Relaxed structures from a DFT study of Cr on Al's site in Al2O3 (R-3c)

They can include metastable forms, forms that only their symmetry keeps from distorting, and reference structures, such as a clean host or a free molecule. Many lattices were held, and may come from another functional. Learned potentials proposed many of the starting structures, and made any amorphous part.

A supercell with the defect (75 Al, 1 Cr and 114 O atoms, charge -1, net moment 4 μB), relaxed in HSE06:
190
Lattice="4.7596 10.9917 -4.3321 7.1393 -9.6178 -4.3321 -11.8989 -1.374 -4.3321" pbc="T T T"
Al -0.001 0 -11.082
Al -0.004 -2.746 -10.592
Al -2.376 1.366 -10.586
Al 2.383 1.372 -10.593
O -3.111 -5.389 -9.752
O -0.914 -4.148 -9.787
O -3.103 -2.86 -9.759
O -0.717 -1.253 -9.779
O -3.309 -0.007 -9.761
O 1.47 0 -9.754
O -0.703 1.286 -9.795
O 1.649 -2.857 -9.749
O 4.032 -1.258 -9.746
O 6.219 0.003 -9.749
O 4.033 1.264 -9.748
O 1.655 2.849 -9.748
O -3.109 2.854 -9.749
O -0.927 4.12 -9.748
O -3.123 5.372 -9.743
Al -4.759 -5.497 -8.901
Al 0.001 -5.494 -8.909
Al -2.355 -1.368 -8.862
Al 2.381 -1.373 -8.902
Al 7.139 -1.373 -8.903
Al -4.761 2.745 -8.9
Al -0.002 2.748 -8.91
Al 4.759 2.749 -8.903
Al -2.402 6.858 -8.903
Al -4.76 -8.246 -8.424
Al -2.376 -4.127 -8.44
Al 2.378 -4.118 -8.42
Al -4.755 -0.005 -8.424
Al 0.013 0.014 -8.447
Al 4.762 0.002 -8.423
Al 9.518 0 -8.432
Al -2.382 4.118 -8.419
Al 2.376 4.11 -8.425
Al -4.762 8.248 -8.425
O -1.574 -2.687 -7.693
O -1.625 -0.008 -7.712
O -3.831 -9.621 -7.593
O -6.414 -8.355 -7.589
O -1.651 -8.356 -7.582
O -4.033 -6.767 -7.582
O 0.726 -6.755 -7.579
O -6.222 -5.506 -7.588
O -1.46 -5.506 -7.587
O 3.301 -5.483 -7.569
O -4.035 -4.249 -7.59
O 0.734 -4.239 -7.581
O 5.492 -4.229 -7.579
O -6.413 -2.639 -7.579
O 3.116 -2.633 -7.584
O 7.87 -2.636 -7.582
O -3.875 -1.389 -7.607
O 0.935 -1.366 -7.587
O 5.683 -1.372 -7.582
O 10.442 -1.374 -7.595
O -6.412 -0.108 -7.581
O 3.117 -0.109 -7.579
O 7.867 -0.112 -7.588
O -4.039 1.497 -7.587
O 0.743 1.492 -7.59
O 5.491 1.487 -7.581
O 10.247 1.486 -7.594
O 3.305 2.745 -7.58
O 8.06 2.747 -7.583
O -6.222 2.752 -7.581
O -1.453 2.758 -7.582
O -4.038 4.018 -7.587
O 0.729 4.006 -7.578
O 5.487 4.011 -7.578
O -6.408 5.61 -7.589
O -1.662 5.6 -7.569
O 3.106 5.597 -7.58
O -3.843 6.872 -7.581
O -6.408 8.134 -7.592
O -1.655 8.127 -7.574
O -4.026 9.73 -7.581
O 0.908 6.842 -7.535
Al -7.141 -6.875 -6.737
Al -2.384 -6.872 -6.738
Al 2.373 -6.857 -6.728
Al -4.751 -2.761 -6.725
Al -0.012 -2.738 -6.749
Al 4.763 -2.743 -6.735
Al 9.523 -2.745 -6.743
Al -7.136 1.377 -6.736
Al -2.375 1.358 -6.748
Al 2.383 1.372 -6.737
Al 7.144 1.372 -6.735
Al -4.763 5.497 -6.737
Al -0.009 5.483 -6.725
Al 4.755 5.496 -6.738
Al -2.376 9.619 -6.738
Al 2.383 -9.608 -6.259
Al -4.767 -5.494 -6.252
Al -0.005 -5.49 -6.261
Al 4.761 -5.496 -6.256
Al -7.131 -1.376 -6.256
Al 2.377 -1.379 -6.254
Al 7.148 -1.371 -6.252
Al -9.52 2.748 -6.259
Al -0.001 2.744 -6.263
Al 4.763 2.747 -6.256
Al -4.747 2.75 -6.251
Al -2.379 6.874 -6.256
Al 2.368 6.868 -6.256
Al 7.134 6.866 -6.258
Cr -2.392 -1.38 -6.172
O 4.031 -9.728 -5.417
O 1.646 -8.131 -5.403
O 6.411 -8.133 -5.419
O -0.92 -6.872 -5.415
O 3.837 -6.863 -5.406
O -3.114 -5.643 -5.41
O 1.648 -5.61 -5.411
O 6.413 -5.609 -5.416
O -5.558 -4.047 -5.421
O -0.735 -4.015 -5.418
O 4.039 -4.012 -5.412
O -3.43 -2.94 -5.363
O 1.49 -2.771 -5.42
O -8.069 -2.745 -5.411
O 6.219 -2.747 -5.416
O -10.247 -1.482 -5.411
O -5.492 -1.486 -5.41
O -0.602 -1.501 -5.369
O 4.033 -1.486 -5.414
O -7.869 0.111 -5.415
O 1.667 0.118 -5.411
O 6.402 0.112 -5.426
O -3.18 0.301 -5.369
O -10.44 1.373 -5.417
O -5.7 1.39 -5.409
O -0.914 1.378 -5.42
O 3.843 1.377 -5.412
O -7.875 2.637 -5.415
O 1.654 2.637 -5.416
O 6.408 2.638 -5.416
O -3.102 2.71 -5.419
O -5.487 4.238 -5.416
O -0.721 4.237 -5.409
O 4.029 4.231 -5.416
O -3.306 5.514 -5.41
O 1.46 5.491 -5.401
O 6.213 5.492 -5.417
O -0.735 6.757 -5.403
O 4.027 6.756 -5.419
O 1.648 8.358 -5.415
O 6.412 8.352 -5.413
O 3.836 9.616 -5.421
Al 4.759 -8.243 -4.573
Al -2.387 -4.154 -4.566
Al 2.387 -4.127 -4.573
Al -9.518 0.001 -4.575
Al -4.77 0.012 -4.569
Al 0.009 0.01 -4.57
Al 4.764 -0.002 -4.57
Al -2.377 4.146 -4.572
Al 2.381 4.119 -4.571
Al 4.759 8.244 -4.577
Al 2.378 -6.873 -4.088
Al -4.765 -2.783 -4.087
Al 0.012 -2.741 -4.095
Al 4.763 -2.749 -4.087
Al -7.142 1.38 -4.092
Al -2.404 1.402 -4.095
Al 2.386 1.373 -4.092
Al 0.006 5.497 -4.087
Al 4.759 5.496 -4.092
O -1.656 -2.866 -3.253
O -4.032 -1.261 -3.258
O -1.459 0.007 -3.255
O 3.106 5.38 -3.256
O 3.105 -5.387 -3.248
O 0.922 -4.124 -3.247
O 3.114 -2.864 -3.242
O 0.745 -1.261 -3.223
O -6.221 0.005 -3.248
O 3.306 0.001 -3.247
O -4.045 1.285 -3.21
O 0.734 1.266 -3.249
O -1.651 2.868 -3.244
O 3.11 2.859 -3.249
O 0.922 4.119 -3.245
Al -2.381 -1.373 -2.424
Al 2.387 -1.374 -2.401
Al -0.001 2.746 -2.406
Al 0.002 -0.005 -1.929
